First-principles data

## Rh [Fm-3m], in compression along [110], other stresses relaxed
DFT-r2SCAN results
remark: past the first instability in r2SCAN
transverse strain along [001] at 19% compressive strain: 20.9 %
transverse strain along [001] at 20% compressive strain: 22.8 %
transverse strain along [001] at 22% compressive strain: 26.0 %

## CdTe [#216], in compression along [110], other stresses relaxed
DFT-r2SCAN results
remark: past the first instability in r2SCAN
transverse strain along [001] at 24% compressive strain: 12.8 %

## GaN [#216], in tension along [100], other stresses relaxed
DFT-r2SCAN results
transverse strain along [010] at 30% tensile strain: -5.3 %
transverse strain along [010] at 32.5% tensile strain: -5.4 %

## AlAs [#216], under a constant hydrostatic tension of 2 GPa, in tension along [111], other stresses relaxed, stress and strain counted from the hydrostatic state
DFT-r2SCAN results
transverse strain along [1-10] at 15% tensile strain: -1.3 %
transverse strain along [1-10] at 17.5% tensile strain: -1.3 %